DFT results

6-layer stack of WSe2 in AbA BcB CaC AbA CaC AbA stacking, site order: bottom to top, uppercase = anion
functional: optB86b-vdW
remark: not checked against measurements
lattice constant (fixed at the monolayer value): 3.297 Å
potential step (top vacuum minus bottom vacuum): -151.8 mV
2D polarization P_z (+z upward, normal to the layers): -1.344 pC/m

bilayer of GaSe-type GaInTe2 (Te-Ga-In-Te from the bottom) sliding from AbbA BccB to AbbA CaaC stacking, site order: bottom to top, uppercase = anion
functional: r2SCAN+rVV10
lattice constant (fixed at the monolayer value): 4.176 Å